Calculated properties

According to r2SCANh, NiTa3S6 in P6322 has a maximum local moment m_max of 1.39 Bohr magnetons, a μ0M of 0.09 T and a lowest energy among non-FM spin configurations, referenced to FM of 18 meV per magnetic atom.